Computed values

Ag2TiInO4 [C2/m, monoclinic] | MACE-MPA-0 (machine-learned potential) (remark: not the ground state) | volume 14.0 Å³ per atom
Sr2Pd2Au2Si3Ge [C2] | PET-OMat-S (machine-learned potential) | volume 19.9 Å³ per atom